Simulation summary

| crystal | system | functional | remark | ¹¹⁵In quadrupolar coupling constant C_Q [MHz] |
|---|---|---|---|---|
| amorphous In-Zn oxide (In:Zn = 5:1) | In atom (bonded to 6 O; 2.59 Å from the defect) at interstitial H (charge +1; as a hydroxyl; nearest metals In at 2.5 Å, In at 2.6 Å, In at 2.7 Å, In at 2.8 Å and Zn at 2.9 Å) | HSE06 on r2SCAN geometries | such values missed their lab check, which had only other elements; a learned potential made the glass | 103 |
| amorphous InGaO_x (In/Ga = 2/1) | In atom (bonded to 6 O; 2.67 Å from the defect) at interstitial H (charge -1; as a hydroxyl; nearest metals Ga at 2.6 Å, In at 2.7 Å, In at 2.7 Å, In at 2.8 Å and Ga at 3.0 Å) | HSE06 on r2SCAN geometries | such values missed their lab check, which had only other elements; a learned potential made the glass; it may ionize in a larger cell; metals trap two of the electrons, and in HSE06 such forms are almost never as stable as charge +1 | -204 |
| amorphous In-Zn oxide (In:Zn = 2:1) | In atom (bonded to 5 O; to 6 O without the defect; 2.25 Å from the defect) at an O vacancy (charge +2; the missing O was bonded to 4 In and 1 Zn; nearest metals In at 2.3 Å, In at 2.3 Å, Zn at 2.4 Å, In at 2.4 Å and In at 2.5 Å) | HSE06 on r2SCAN geometries | such values missed their lab check, which had only other elements; a learned potential made the glass | -240 |